r²SCAN gives HfTiN [P3m1] an a-axis length of 3.124 angstrom and a c-axis lattice parameter of 4.966 angstrom.
BLYP predicts that a (001) slab of Ir8Rh2Co [C2/m] (film thickness 11.6 Å) has a work function Φ of 4.33 eV.
HSE predicts that the Lu_La defect (12-fold site) in La4O [R-3m] (1 of 28 replaced) has a density of states within about 0.4 eV of the Fermi energy of 0.882 states/eV per atom.
vdW-DF-cx gives a (11-20) slab of MgHg2ZnTe4 [R3m] (film thickness 6.8 Å) an ionization energy of 5.20 eV.
BLYP predicts that a (010) slab of Sr2Au2Sb [Immm] (film thickness 9.9 Å) has a surface energy per unit area of 0.35 J m-2.
HSE gives the Ge_O defect (site 3 of 5) in monoclinic Y2O3 [C2/m] (1 of 27 replaced) a ΔE_sub of 10.10 eV.
r²SCAN+D3(BJ) predicts that Hg4Se3S [Pm] (remark: doubtful: the cell and its end members may not have kept one structure) has a mixing enthalpy with respect to Pnma HgS and Pnma HgSe of 3.524 meV/atom.
r²SCAN+rVV10 gives BaNi3 [R-3m] a volume per atom of 18.9 Å3/atom.
PBEsol+DMFT predicts that Cr5Ir4 [I4/mmm] has a largest persistent d-electron local moment in the paramagnet of 0.648 μB, a largest instantaneous d-shell moment m_inst of 2.151 μB and a quasiparticle mass enhancement 1/Z of 1.480.
HSE predicts that the (100) surface of CuGa2AsSe2 [Cmc21] (11.9 Å film) has a calculated energy gap of 1.30 eV.
GGA-PBEsol gives NbIrCuAl [F-43m] a lowest optical-branch frequency at the BZ center (negative for an imaginary mode) of 98.13 cm⁻¹.
GGA-PBEsol predicts that a (001) slab of MgSc3Zn [Cmcm] (film thickness 9.4 Å) has a density of states within about 0.2 eV of the Fermi energy of 1.299 states/eV per atom.
HSEsol predicts that a two-dimensional (2D) nanosheet of VSn2S2Se4 [Cm] (1-layer) has a maximum local spin moment of 1.343 μB.
GGA-PBEsol predicts that In3Ga4AlAs8 [Amm2] has an a-axis length of 8.226 angstrom, a unit-cell parameter b of 8.218 angstrom and a c-axis lattice parameter of 11.66 angstrom.
HSE gives Ti2Cr2C3N [R-3m] a density of states within about 0.4 eV of the Fermi energy of 0.332 states/eV per atom.
r²SCAN0 predicts that the Sc_Ca defect in K2NiF4-type Ca2SiO4 (1 of 18 replaced) has a calculated largest spacing between adjacent energy levels near the Fermi level of 4.558 eV, a calculated highest occupied to lowest unoccupied eigenvalue gap of 2.551 eV, a net magnetic moment of the simulation cell (spin only) of 1 μB and a maximum local spin moment of 0.611 μB.
PET-OMat-S (machine-learned potential) gives the Zn_In defect in Mg7In [C2/m] (1 of 4 replaced) a ΔE_sub of 0.26 eV.
HSE predicts that Y3CuO6 [P-1] has a volume per atom of 12.8 Å3/atom.
GGA-PBEsol predicts that LaScMn6Rh6P8 [P-6m2] has a volume per atom of 12.9 Å3/atom.
mBEEF gives the Cd_Al defect (next to 6 Al and 6 Rh) in Rh2Al5 [P6_3/mmc] (1 of 20 replaced) a ΔE_sub of 1.98 eV.
optPBE-vdW gives a (010) slab of CaNi2P4 [Fddd] (film thickness 11.5 Å) a calculated energy gap of 0.00 eV.
HSE predicts that the Rh_Ti defect in AlB2-type TiB2 [P6/mmm] (1 of 8 replaced) (remark: doubtful: it includes the strain energy of another functional's geometry) has a ΔE_sub of 4.17 eV.
r²SCAN+rVV10 gives FePb2C6N6 [P-3] a volume per atom of 15.4 Å3/atom.
HSE gives Ge13Si3 [R3m] a calculated largest spacing between adjacent energy levels near the Fermi level of 0.945 eV and a calculated highest occupied to lowest unoccupied eigenvalue gap of 0.945 eV.
LDA predicts that Nb3TiC2Ge2 [P3m1] has a density of states within about 0.4 eV of the Fermi energy of 0.472 states/eV per atom.
HISS predicts that the (11-20) surface of LaAuAs [P3m1] (4.4 Å film) has a calculated energy gap of 0.00 eV.
GGA-PBEsol predicts that the Zr_Sc defect (next to 10 Al and 3 Cu) in Sc2PdCuAl4 [Amm2] (1 of 8 replaced) has a density of states within about 0.4 eV of the Fermi energy of 0.376 states/eV per atom.
GGA-PBEsol gives a (100) slab of orthorhombic GdNiO3 (film thickness 5.5 Å) a net magnetization of 1.60 μB per atom.
mBEEF gives the (001) surface of ZrNbSb [I4/mmm] (14.9 Å film) (remark: doubtful: it includes the strain energy of another functional's geometry) a surface energy per unit area of 0.96 J m-2.
r²SCAN gives the Ca_Zr defect (8-fold site) in D88 Zr5Si3 (10% Ca doping) an a-axis length of 8.011 angstrom, a c-axis lattice parameter of 5.664 angstrom, an average distance from the impurity site to the 8 nearest atoms of 2.882 angstrom and a per-atom volume change ΔV/V0 of 2.054 %.
r²SCAN+D3(BJ) predicts that a (100) slab of SrO3 [Aea2] (film thickness 11.7 Å) has a calculated energy gap of 2.86 eV.
r²SCAN gives SrAuAs [I41md] a calculated energy gap of 0.00 eV.